Relaxed structures from a DFT study of Zn at the coincidence interface of Cu(111) with Al-terminated wurtzite AlN(0001)

They can include metastable forms and reference structures, such as a clean host or a free molecule. Learned potentials proposed many of the starting structures, and made any amorphous part.

A periodic cell (Al36Cu90N36Zn), relaxed in r2SCAN with the first 31 atoms held:
163
Lattice="8.849 2.1896 0 -6.3207 6.5687 0 0 0 24.834" pbc="T T T"
Al -0.415 1.695 21.163
Al 2.532 2.424 21.188
Al 5.483 3.158 21.188
Al -2.521 3.887 21.188
Al 0.422 4.62 21.188
Al 3.372 5.347 21.188
Al -4.635 6.074 21.163
Al -1.684 6.802 21.188
Al 1.267 7.54 21.163
N 2.532 8.752 21.696
N -2.098 2.185 21.773
N 0.848 2.913 21.769
N 1.684 5.836 21.773
N 4.638 6.561 21.769
N -3.369 7.286 21.773
N -0.419 8.024 21.769
N 3.796 3.643 21.854
N -1.261 5.103 21.875
Cu 6.308 2.039 23.657
Cu -1.423 2.164 23.677
Cu 3.806 2.225 23.672
Cu 1.15 2.269 23.657
Cu 2.563 4.343 23.672
Cu 5.019 4.361 23.672
Cu 1.365 6.432 23.677
Cu 3.929 6.621 23.657
Cu -3.725 6.712 23.677
Cu 2.532 8.752 23.653
Cu -0.07 4.348 23.751
Cu -2.51 4.449 23.751
Cu -1.202 6.512 23.751
Cu 5.038 1.446 0.901
Cu -0.023 1.454 0.856
Cu 2.497 1.489 0.882
Cu -1.276 3.622 0.938
Cu 3.791 3.643 0.904
Cu 6.305 3.6 0.883
Cu 1.265 3.663 0.901
Cu 0.023 5.835 0.938
Cu 2.572 5.841 0.882
Cu 5.071 5.822 0.9
Cu -5.048 5.853 0.856
Cu -2.544 5.854 0.937
Cu 1.274 8.004 0.856
Cu 1.255 0.719 2.95
Cu 7.58 2.908 2.949
Cu 2.523 7.291 2.947
Cu -2.538 2.902 2.975
Cu -0.003 2.907 2.97
Cu 2.521 2.911 2.966
Cu 5.048 2.91 2.965
Cu -3.803 5.096 2.967
Cu -1.27 5.1 2.986
Cu 1.265 5.101 2.975
Cu 3.787 5.099 2.965
Cu -2.539 7.296 2.974
Cu -0.007 7.295 2.968
Cu -1.28 2.181 5.027
Cu 1.254 2.175 5.023
Cu 3.783 2.179 5.028
Cu 6.304 2.184 5.02
Cu -2.543 4.371 5.042
Cu -0.014 4.365 5.043
Cu 2.513 4.36 5.024
Cu 5.037 4.372 5.028
Cu -3.799 6.558 5.023
Cu -1.274 6.558 5.043
Cu 1.248 6.554 5.023
Cu 3.776 6.556 5.019
Cu 2.515 8.747 5.009
Cu 2.519 1.448 7.086
Cu 5.036 1.448 7.099
Cu -0.022 1.451 7.076
Cu -1.288 3.64 7.117
Cu 1.246 3.63 7.098
Cu 3.771 3.634 7.087
Cu 6.289 3.644 7.084
Cu -5.065 5.827 7.066
Cu -2.54 5.827 7.119
Cu -0.021 5.818 7.116
Cu 2.507 5.808 7.073
Cu 5.035 5.826 7.099
Cu 1.233 8.017 7.063
Cu 1.253 0.725 9.116
Cu 7.544 2.925 9.113
Zn 2.493 7.273 9.114
Cu -2.561 2.909 9.173
Cu -0.018 2.911 9.158
Cu 2.514 2.907 9.152
Cu 5.021 2.912 9.151
Cu -3.807 5.082 9.166
Cu -1.289 5.094 9.222
Cu 1.234 5.076 9.176
Cu 3.768 5.072 9.153
Cu -2.556 7.288 9.178
Cu -0.052 7.288 9.162
Cu 8.815 2.19 11.136
Cu -1.275 2.179 11.21
Cu 1.245 2.158 11.2
Cu 6.299 2.198 11.202
Cu -3.837 6.534 11.227
Cu 3.735 6.549 11.225
Cu 1.208 6.572 11.234
Cu 3.767 2.171 11.282
Cu -2.568 4.354 11.331
Cu -0.023 4.36 11.323
Cu 2.489 4.359 11.287
Cu 5.028 4.372 11.279
Cu -1.304 6.564 11.33
Al 2.971 0.739 13.597
Al 0.84 2.915 13.594
Al 3.8 3.64 13.578
Al -4.196 4.379 13.6
Al 6.729 4.372 13.596
Al -1.256 5.1 13.599
Al 1.706 5.811 13.599
Al -6.311 6.558 13.622
Al -0.41 8.005 13.597
N -0.425 1.696 14.243
N 2.531 2.432 14.248
N 5.483 3.144 14.247
N -4.617 6.084 14.248
N 1.276 7.521 14.248
N -2.519 3.886 14.255
N 0.427 4.612 14.254
N 3.391 5.344 14.251
N -1.675 6.801 14.256
Al 5.483 3.153 16.149
Al -0.419 1.697 16.152
Al 2.535 2.427 16.15
Al -2.523 3.886 16.156
Al 0.428 4.612 16.155
Al 3.38 5.343 16.152
Al -4.624 6.077 16.155
Al -1.677 6.804 16.156
Al 1.271 7.529 16.155
N 0.85 2.911 16.767
N 3.8 3.641 16.765
N 6.744 4.372 16.766
N -1.257 5.101 16.769
N 1.693 5.825 16.767
N -6.314 6.561 16.756
N 4.641 6.561 16.768
N -3.36 7.295 16.768
N -0.415 8.021 16.768
Al -2.104 2.185 18.668
Al 0.85 2.913 18.669
Al 3.798 3.642 18.662
Al -1.259 5.102 18.664
Al 1.689 5.829 18.668
Al 4.64 6.559 18.669
Al -3.362 7.292 18.668
Al -0.418 8.023 18.669
Al 2.533 8.752 18.662
N -0.417 1.7 19.259
N 2.54 2.429 19.285
N 5.478 3.16 19.285
N -2.52 3.891 19.286
N 0.421 4.615 19.287
N 3.375 5.339 19.285
N -4.626 6.074 19.26
N -1.678 6.8 19.287
N 1.266 7.532 19.26

A periodic cell (Al36Cu90N36Zn), relaxed in r2SCAN with the first 31 atoms held:
163
Lattice="8.849 2.1896 0 -6.3207 6.5687 0 0 0 24.834" pbc="T T T"
Al -0.415 1.695 21.163
Al 2.532 2.424 21.188
Al 5.483 3.158 21.188
Al -2.521 3.887 21.188
Al 0.422 4.62 21.188
Al 3.372 5.347 21.188
Al -4.635 6.074 21.163
Al -1.684 6.802 21.188
Al 1.267 7.54 21.163
N 2.532 8.752 21.696
N -2.098 2.185 21.773
N 0.848 2.913 21.769
N 1.684 5.836 21.773
N 4.638 6.561 21.769
N -3.369 7.286 21.773
N -0.419 8.024 21.769
N 3.796 3.643 21.854
N -1.261 5.103 21.875
Cu 6.308 2.039 23.657
Cu -1.423 2.164 23.677
Cu 3.806 2.225 23.672
Cu 1.15 2.269 23.657
Cu 2.563 4.343 23.672
Cu 5.019 4.361 23.672
Cu 1.365 6.432 23.677
Cu 3.929 6.621 23.657
Cu -3.725 6.712 23.677
Cu 2.532 8.752 23.653
Cu -0.07 4.348 23.751
Cu -2.51 4.449 23.751
Cu -1.202 6.512 23.751
Cu 5.039 1.442 0.9
Cu -0.021 1.45 0.856
Cu 2.498 1.486 0.882
Cu -1.274 3.618 0.935
Cu 3.794 3.64 0.904
Cu 6.307 3.596 0.882
Cu 1.268 3.661 0.9
Cu -5.046 5.849 0.856
Cu 0.025 5.831 0.936
Cu 2.574 5.838 0.883
Cu 5.073 5.819 0.899
Cu -2.542 5.851 0.935
Cu 1.276 8 0.857
Cu 1.259 0.714 2.949
Cu 7.585 2.901 2.948
Cu -2.533 2.895 2.971
Cu 0.002 2.901 2.965
Cu 2.526 2.906 2.964
Cu 5.054 2.903 2.964
Cu -3.8 5.09 2.966
Cu -1.268 5.093 2.981
Cu 1.27 5.096 2.974
Cu 3.792 5.093 2.964
Cu -2.537 7.289 2.973
Cu -0.003 7.288 2.967
Cu 2.527 7.285 2.95
Cu -1.271 2.173 5.021
Cu 1.26 2.169 5.017
Cu 3.789 2.171 5.022
Cu 6.315 2.172 5.019
Cu -2.539 4.359 5.036
Cu -0.01 4.358 5.036
Cu 2.52 4.356 5.024
Cu 5.046 4.361 5.024
Cu -3.798 6.547 5.022
Cu -1.271 6.547 5.036
Cu 1.253 6.546 5.027
Cu 3.781 6.546 5.023
Cu 2.521 8.738 5.014
Cu -0.011 1.44 7.074
Cu 2.522 1.435 7.074
Cu 5.046 1.435 7.084
Cu -1.283 3.628 7.111
Cu 1.249 3.626 7.088
Cu 3.779 3.626 7.078
Cu 6.306 3.632 7.075
Cu -5.065 5.809 7.078
Cu -2.538 5.808 7.106
Cu -0.016 5.808 7.111
Cu 2.513 5.806 7.084
Cu 5.041 5.811 7.098
Cu 1.249 8.002 7.075
Cu 1.258 0.699 9.112
Cu -0.013 2.901 9.149
Cu 2.511 2.895 9.127
Cu 5.04 2.904 9.123
Cu 7.566 2.901 9.11
Cu 3.768 5.07 9.149
Cu -2.544 7.264 9.145
Cu 2.504 7.259 9.114
Cu -2.554 2.892 9.171
Cu -3.81 5.068 9.163
Cu -1.284 5.079 9.213
Cu 1.246 5.075 9.169
Cu -0.029 7.273 9.152
Cu 2.508 8.724 11.123
Cu 1.229 2.135 11.191
Cu -1.276 2.155 11.205
Zn 3.781 2.154 11.23
Cu 6.325 2.172 11.194
Cu -3.824 6.519 11.232
Cu 1.237 6.55 11.212
Cu 3.747 6.542 11.209
Cu -2.555 4.344 11.326
Cu -0.011 4.338 11.318
Cu 2.495 4.348 11.288
Cu 5.036 4.368 11.285
Cu -1.273 6.538 11.322
Al 0.839 2.919 13.586
Al 3.798 3.662 13.61
Al -4.199 4.382 13.594
Al 6.727 4.375 13.592
Al -1.257 5.101 13.595
Al 1.701 5.815 13.594
Al -6.315 6.563 13.615
Al -3.361 7.295 13.624
Al -0.408 8.006 13.601
N -0.426 1.701 14.241
N 2.532 2.434 14.244
N 5.48 3.146 14.249
N 1.277 7.524 14.247
N -2.523 3.889 14.253
N 0.426 4.615 14.253
N 3.385 5.358 14.261
N -4.628 6.08 14.256
N -1.676 6.803 14.257
Al -0.42 1.7 16.15
Al 2.533 2.429 16.151
Al 5.483 3.155 16.152
Al -2.525 3.888 16.155
Al 0.426 4.614 16.154
Al 3.377 5.35 16.16
Al -4.629 6.076 16.162
Al -1.677 6.805 16.158
Al 1.27 7.531 16.155
N 0.849 2.913 16.766
N 3.798 3.644 16.764
N -4.208 4.373 16.773
N 6.743 4.375 16.766
N -1.259 5.102 16.769
N 1.689 5.828 16.77
N -3.362 7.296 16.766
N -0.416 8.023 16.768
N 2.532 8.754 16.759
Al -2.104 2.187 18.668
Al 0.849 2.914 18.668
Al 3.797 3.643 18.662
Al -1.26 5.103 18.665
Al 1.687 5.83 18.67
Al 4.64 6.561 18.673
Al -3.363 7.293 18.668
Al -0.419 8.024 18.67
Al 2.532 8.753 18.664
N -0.418 1.702 19.26
N 2.539 2.43 19.284
N 5.477 3.161 19.284
N -2.521 3.891 19.287
N 0.42 4.616 19.287
N 3.374 5.34 19.285
N -4.627 6.076 19.26
N -1.678 6.801 19.286
N 1.265 7.533 19.261

A periodic cell (Al36Cu90N36Zn), relaxed in r2SCAN with the first 31 atoms held:
163
Lattice="8.849 2.1896 0 -6.3207 6.5687 0 0 0 24.834" pbc="T T T"
Al -0.415 1.695 21.163
Al 2.532 2.424 21.188
Al 5.483 3.158 21.188
Al -2.521 3.887 21.188
Al 0.422 4.62 21.188
Al 3.372 5.347 21.188
Al -4.635 6.074 21.163
Al -1.684 6.802 21.188
Al 1.267 7.54 21.163
N 2.532 8.752 21.696
N -2.098 2.185 21.773
N 0.848 2.913 21.769
N 1.684 5.836 21.773
N 4.638 6.561 21.769
N -3.369 7.286 21.773
N -0.419 8.024 21.769
N 3.796 3.643 21.854
N -1.261 5.103 21.875
Cu 6.308 2.039 23.657
Cu -1.423 2.164 23.677
Cu 3.806 2.225 23.672
Cu 1.15 2.269 23.657
Cu 2.563 4.343 23.672
Cu 5.019 4.361 23.672
Cu 1.365 6.432 23.677
Cu 3.929 6.621 23.657
Cu -3.725 6.712 23.677
Cu 2.532 8.752 23.653
Cu -0.07 4.348 23.751
Cu -2.51 4.449 23.751
Cu -1.202 6.512 23.751
Cu -0.02 1.449 0.856
Cu 5.04 1.441 0.9
Cu 2.5 1.484 0.882
Cu -1.273 3.617 0.936
Cu 3.794 3.638 0.904
Cu 6.307 3.595 0.881
Cu 1.268 3.658 0.9
Cu -5.045 5.847 0.856
Cu -2.541 5.849 0.937
Cu 0.025 5.829 0.937
Cu 2.575 5.836 0.881
Cu 5.074 5.817 0.899
Cu 1.276 7.998 0.855
Cu 1.261 0.709 2.947
Cu 7.586 2.898 2.946
Cu 2.528 7.281 2.946
Cu -2.532 2.893 2.972
Cu 0.004 2.897 2.967
Cu 2.528 2.901 2.965
Cu 5.055 2.9 2.964
Cu -3.798 5.086 2.967
Cu -1.265 5.089 2.984
Cu 1.271 5.091 2.972
Cu 3.793 5.089 2.963
Cu -2.534 7.286 2.974
Cu -0.001 7.285 2.967
Cu -1.27 2.168 5.022
Cu 1.264 2.161 5.018
Cu 3.794 2.165 5.025
Cu 6.316 2.168 5.018
Cu 2.522 4.347 5.024
Cu -2.535 4.356 5.04
Cu -0.005 4.351 5.04
Cu 5.047 4.358 5.024
Cu -3.793 6.543 5.023
Cu -1.267 6.543 5.041
Cu 1.256 6.539 5.022
Cu 3.783 6.541 5.018
Cu 2.524 8.733 5.006
Cu -0.008 1.431 7.067
Cu 2.532 1.43 7.079
Cu 5.051 1.43 7.094
Cu -1.277 3.62 7.114
Cu 1.257 3.611 7.094
Cu 3.783 3.617 7.082
Cu 6.303 3.626 7.076
Cu -5.06 5.804 7.068
Cu -2.531 5.807 7.116
Cu -0.01 5.799 7.112
Cu 2.517 5.794 7.075
Cu 5.044 5.808 7.095
Cu 1.252 7.994 7.065
Cu 1.272 0.696 9.098
Cu 2.531 2.883 9.146
Cu 5.035 2.894 9.143
Cu 7.561 2.897 9.095
Cu 3.774 5.058 9.144
Cu 2.51 7.242 9.095
Cu -2.55 2.887 9.167
Cu -0.002 2.888 9.154
Cu -3.804 5.061 9.157
Cu -1.276 5.072 9.219
Cu 1.253 5.059 9.163
Cu -2.532 7.268 9.17
Cu -0.022 7.265 9.15
Zn 2.514 8.714 11.106
Cu 1.269 2.139 11.199
Cu -1.271 2.163 11.204
Cu 6.303 2.167 11.188
Cu -3.796 6.51 11.215
Cu 1.23 6.523 11.201
Cu 3.762 6.513 11.198
Cu 3.784 2.146 11.281
Cu -2.551 4.333 11.33
Cu -0.007 4.329 11.323
Cu 2.507 4.333 11.279
Cu 5.042 4.344 11.275
Cu -1.276 6.54 11.325
Al 2.966 0.742 13.591
Al 0.836 2.92 13.59
Al 3.794 3.643 13.576
Al -4.201 4.382 13.591
Al 6.722 4.377 13.592
Al -1.261 5.102 13.598
Al 1.698 5.813 13.591
Al -0.419 8.009 13.591
Al -6.317 6.566 13.698
N 2.525 2.434 14.248
N 5.477 3.148 14.246
N 3.383 5.349 14.246
N -0.433 1.709 14.255
N -2.526 3.89 14.254
N 0.422 4.616 14.253
N -4.617 6.084 14.256
N -1.68 6.804 14.254
N 1.266 7.521 14.253
Al 2.531 2.429 16.15
Al 5.479 3.156 16.148
Al 3.376 5.346 16.149
Al -0.424 1.706 16.163
Al -2.528 3.889 16.154
Al 0.424 4.614 16.154
Al -4.622 6.077 16.163
Al -1.68 6.807 16.154
Al 1.263 7.527 16.162
N 0.848 2.915 16.77
N 3.795 3.644 16.764
N 6.738 4.376 16.769
N -1.261 5.103 16.768
N 1.69 5.826 16.769
N 4.638 6.56 16.77
N -3.362 7.298 16.77
N -0.421 8.024 16.769
N 2.531 8.753 16.753
Al 0.849 2.915 18.671
Al 3.796 3.644 18.661
Al 6.742 4.377 18.67
Al -1.261 5.103 18.664
Al 1.687 5.829 18.669
Al 4.638 6.559 18.671
Al -3.363 7.294 18.67
Al -0.421 8.024 18.67
Al 2.531 8.753 18.662
N -0.419 1.701 19.258
N 2.538 2.43 19.285
N 5.475 3.161 19.285
N -2.522 3.892 19.287
N 0.418 4.617 19.287
N 3.373 5.34 19.285
N -4.628 6.075 19.258
N -1.679 6.801 19.287
N 1.265 7.533 19.258

A periodic cell (Al36Cu90N36Zn), relaxed in r2SCAN with the first 31 atoms held:
163
Lattice="8.849 2.1896 0 -6.3207 6.5687 0 0 0 24.834" pbc="T T T"
Al -0.415 1.695 21.163
Al 2.532 2.424 21.188
Al 5.483 3.158 21.188
Al -2.521 3.887 21.188
Al 0.422 4.62 21.188
Al 3.372 5.347 21.188
Al -4.635 6.074 21.163
Al -1.684 6.802 21.188
Al 1.267 7.54 21.163
N 2.532 8.752 21.696
N -2.098 2.185 21.773
N 0.848 2.913 21.769
N 1.684 5.836 21.773
N 4.638 6.561 21.769
N -3.369 7.286 21.773
N -0.419 8.024 21.769
N 3.796 3.643 21.854
N -1.261 5.103 21.875
Cu 6.308 2.039 23.657
Cu -1.423 2.164 23.677
Cu 3.806 2.225 23.672
Cu 1.15 2.269 23.657
Cu 2.563 4.343 23.672
Cu 5.019 4.361 23.672
Cu 1.365 6.432 23.677
Cu 3.929 6.621 23.657
Cu -3.725 6.712 23.677
Cu 2.532 8.752 23.653
Cu -0.07 4.348 23.751
Cu -2.51 4.449 23.751
Cu -1.202 6.512 23.751
Cu 5.038 1.45 0.9
Cu -0.022 1.458 0.855
Cu 2.498 1.493 0.881
Cu -1.275 3.625 0.936
Cu 3.792 3.647 0.904
Cu 6.306 3.604 0.883
Cu 1.266 3.667 0.9
Cu 0.024 5.838 0.936
Cu 2.574 5.845 0.882
Cu 5.072 5.825 0.9
Cu -5.046 5.856 0.855
Cu -2.543 5.858 0.936
Cu 1.275 8.007 0.856
Cu 1.257 0.726 2.947
Cu 7.583 2.915 2.948
Cu 2.526 7.298 2.947
Cu -2.535 2.909 2.974
Cu 0 2.914 2.967
Cu 2.523 2.919 2.965
Cu 5.051 2.917 2.965
Cu -3.801 5.104 2.967
Cu -1.269 5.107 2.982
Cu 1.268 5.108 2.971
Cu 3.79 5.106 2.965
Cu -2.538 7.303 2.973
Cu -0.004 7.302 2.966
Cu -1.276 2.191 5.026
Cu 1.257 2.184 5.018
Cu 3.786 2.192 5.026
Cu 6.31 2.193 5.019
Cu 8.841 2.188 5.009
Cu -2.539 4.381 5.04
Cu -0.011 4.376 5.036
Cu 2.517 4.373 5.024
Cu 5.042 4.381 5.027
Cu -3.798 6.569 5.024
Cu -1.273 6.569 5.036
Cu 1.252 6.565 5.02
Cu 3.78 6.566 5.02
Cu -0.017 1.461 7.074
Cu 2.522 1.462 7.084
Cu 5.039 1.464 7.091
Cu 1.249 3.64 7.086
Cu -1.284 3.652 7.113
Cu 3.774 3.652 7.087
Cu 6.296 3.656 7.083
Cu -5.064 5.837 7.071
Cu -2.537 5.84 7.114
Cu -0.018 5.833 7.101
Cu 2.512 5.83 7.074
Cu 5.039 5.839 7.097
Cu 1.245 8.027 7.065
Cu 1.256 0.731 9.108
Cu 5.025 2.932 9.148
Cu 7.556 2.93 9.108
Cu 1.244 5.092 9.142
Cu 3.765 5.101 9.15
Cu -0.038 7.308 9.135
Cu 2.507 7.293 9.096
Cu -2.556 2.923 9.17
Cu -0.012 2.924 9.153
Cu 2.518 2.924 9.151
Cu -3.809 5.1 9.156
Cu -1.284 5.111 9.213
Cu -2.546 7.306 9.173
Cu 8.83 2.203 11.116
Cu -1.275 2.188 11.206
Cu 1.248 2.171 11.195
Cu 6.298 2.22 11.201
Cu -3.829 6.557 11.214
Zn 1.218 6.588 11.186
Cu 3.758 6.577 11.201
Cu 3.772 2.188 11.28
Cu -2.561 4.374 11.323
Cu -0.025 4.36 11.317
Cu 2.496 4.369 11.29
Cu 5.029 4.392 11.28
Cu -1.305 6.582 11.33
Al 2.969 0.735 13.594
Al 0.838 2.911 13.592
Al 3.801 3.635 13.577
Al -4.197 4.373 13.592
Al 6.728 4.367 13.594
Al -1.259 5.096 13.597
Al -6.31 6.558 13.61
Al -0.417 8.006 13.599
Al 1.711 5.792 13.652
N -0.426 1.692 14.243
N 2.529 2.428 14.248
N -4.619 6.078 14.244
N 1.276 7.515 14.239
N 5.482 3.142 14.251
N -2.521 3.882 14.253
N 0.421 4.604 14.265
N 3.399 5.336 14.263
N -1.676 6.797 14.256
Al 2.534 2.423 16.15
Al -0.419 1.694 16.151
Al 5.483 3.151 16.151
Al -2.524 3.883 16.154
Al 0.424 4.605 16.163
Al 3.385 5.338 16.161
Al -4.625 6.073 16.152
Al -1.678 6.801 16.156
Al 1.271 7.527 16.153
N 0.85 2.905 16.769
N 3.799 3.635 16.769
N 6.744 4.37 16.766
N -1.26 5.098 16.771
N 1.693 5.822 16.764
N 4.642 6.559 16.77
N -3.361 7.291 16.767
N -0.415 8.018 16.766
N 2.535 8.747 16.755
Al 0.85 2.91 18.67
Al 3.798 3.639 18.664
Al 6.745 4.373 18.668
Al -1.26 5.1 18.666
Al 1.689 5.827 18.668
Al 4.641 6.559 18.671
Al -3.363 7.29 18.668
Al -0.418 8.021 18.669
Al 2.533 8.75 18.661
N -0.418 1.698 19.26
N 2.539 2.426 19.286
N 5.478 3.158 19.285
N -2.52 3.889 19.287
N 0.421 4.614 19.285
N 3.375 5.337 19.284
N -4.627 6.073 19.26
N -1.678 6.799 19.286
N 1.266 7.53 19.259

A periodic cell (Al36Cu90N36Zn), relaxed in r2SCAN with the first 31 atoms held:
163
Lattice="8.849 2.1896 0 -6.3207 6.5687 0 0 0 24.834" pbc="T T T"
Al -0.415 1.695 21.163
Al 2.532 2.424 21.188
Al 5.483 3.158 21.188
Al -2.521 3.887 21.188
Al 0.422 4.62 21.188
Al 3.372 5.347 21.188
Al -4.635 6.074 21.163
Al -1.684 6.802 21.188
Al 1.267 7.54 21.163
N 2.532 8.752 21.696
N -2.098 2.185 21.773
N 0.848 2.913 21.769
N 1.684 5.836 21.773
N 4.638 6.561 21.769
N -3.369 7.286 21.773
N -0.419 8.024 21.769
N 3.796 3.643 21.854
N -1.261 5.103 21.875
Cu 6.308 2.039 23.657
Cu -1.423 2.164 23.677
Cu 3.806 2.225 23.672
Cu 1.15 2.269 23.657
Cu 2.563 4.343 23.672
Cu 5.019 4.361 23.672
Cu 1.365 6.432 23.677
Cu 3.929 6.621 23.657
Cu -3.725 6.712 23.677
Cu 2.532 8.752 23.653
Cu -0.07 4.348 23.751
Cu -2.51 4.449 23.751
Cu -1.202 6.512 23.751
Cu -0.017 1.447 0.856
Cu 5.044 1.439 0.901
Cu 2.503 1.483 0.883
Cu -1.27 3.616 0.936
Cu 3.798 3.637 0.904
Cu 6.311 3.593 0.882
Cu 1.272 3.657 0.899
Cu -5.042 5.846 0.855
Cu -2.538 5.848 0.937
Cu 0.029 5.828 0.937
Cu 2.579 5.835 0.881
Cu 5.078 5.815 0.899
Cu 1.28 7.997 0.856
Cu 1.268 0.706 2.948
Cu 7.593 2.894 2.948
Cu 2.536 7.278 2.947
Cu -2.524 2.889 2.971
Cu 0.011 2.894 2.965
Cu 2.535 2.898 2.964
Cu 5.063 2.896 2.966
Cu -3.791 5.083 2.966
Cu -1.258 5.087 2.983
Cu 1.28 5.088 2.973
Cu 3.801 5.086 2.964
Cu -2.527 7.282 2.975
Cu 0.007 7.281 2.969
Cu -1.259 2.163 5.021
Cu 1.275 2.156 5.016
Cu 3.804 2.16 5.025
Cu 6.328 2.162 5.024
Cu 0.006 4.347 5.037
Cu 2.535 4.343 5.023
Cu -2.525 4.351 5.036
Cu 5.062 4.351 5.025
Cu -3.783 6.536 5.023
Cu -1.256 6.538 5.041
Cu 1.268 6.534 5.026
Cu 3.795 6.535 5.02
Cu 2.534 8.726 5.009
Cu 0.005 1.423 7.065
Cu 2.544 1.421 7.077
Cu 5.063 1.422 7.097
Cu -1.266 3.617 7.106
Cu 1.272 3.607 7.086
Cu 3.803 3.611 7.08
Cu 6.322 3.617 7.083
Cu -5.047 5.793 7.07
Cu -2.517 5.8 7.115
Cu 0.004 5.793 7.113
Cu 2.533 5.787 7.08
Cu 5.061 5.8 7.096
Cu 1.267 7.985 7.075
Cu 1.28 0.674 9.096
Cu 0.007 2.882 9.134
Cu 2.554 2.878 9.13
Cu 5.059 2.883 9.146
Cu 7.588 2.881 9.109
Cu 3.796 5.051 9.145
Cu 2.528 7.236 9.107
Cu -2.529 2.877 9.168
Cu -3.785 5.051 9.159
Cu -1.258 5.061 9.219
Cu 1.27 5.052 9.165
Cu -2.517 7.255 9.171
Cu -0.005 7.255 9.154
Cu 2.528 8.688 11.119
Cu -1.257 2.13 11.206
Zn 1.289 2.107 11.177
Cu 6.343 2.15 11.194
Cu -3.784 6.487 11.225
Cu 1.26 6.524 11.204
Cu 3.779 6.518 11.198
Cu 3.825 2.131 11.281
Cu -2.527 4.313 11.33
Cu 0.014 4.321 11.334
Cu 2.536 4.334 11.275
Cu 5.06 4.333 11.276
Cu -1.253 6.524 11.322
Al 2.966 0.742 13.6
Al 3.793 3.647 13.573
Al -4.204 4.387 13.593
Al 6.719 4.38 13.591
Al -1.264 5.108 13.599
Al 1.696 5.82 13.595
Al -0.422 8.014 13.593
Al 2.525 8.756 13.617
Al 0.824 2.938 13.651
N -0.436 1.704 14.249
N 2.522 2.438 14.249
N 5.474 3.152 14.246
N 3.381 5.352 14.246
N -4.629 6.091 14.245
N 1.267 7.529 14.243
N -2.528 3.894 14.254
N 0.416 4.633 14.271
N -1.682 6.808 14.259
Al 5.477 3.159 16.148
Al 3.374 5.349 16.149
Al -0.428 1.7 16.159
Al 2.531 2.431 16.154
Al -2.529 3.892 16.155
Al 0.42 4.623 16.168
Al -4.631 6.082 16.153
Al -1.682 6.809 16.158
Al 1.265 7.535 16.152
N 0.844 2.916 16.766
N 3.794 3.647 16.765
N 6.736 4.378 16.768
N -1.266 5.106 16.773
N 1.69 5.833 16.77
N 4.635 6.565 16.767
N -3.366 7.299 16.767
N -0.42 8.027 16.767
N 2.529 8.755 16.757
Al 0.847 2.916 18.67
Al 3.795 3.645 18.662
Al 6.741 4.378 18.669
Al -1.263 5.105 18.667
Al 1.687 5.833 18.67
Al 4.637 6.562 18.668
Al -3.366 7.294 18.669
Al -0.421 8.026 18.669
Al 2.53 8.754 18.663
N -0.42 1.703 19.259
N 2.537 2.431 19.284
N 5.475 3.162 19.285
N -2.524 3.893 19.287
N 0.418 4.618 19.286
N 3.373 5.341 19.285
N -4.629 6.077 19.259
N -1.681 6.803 19.287
N 1.263 7.535 19.26
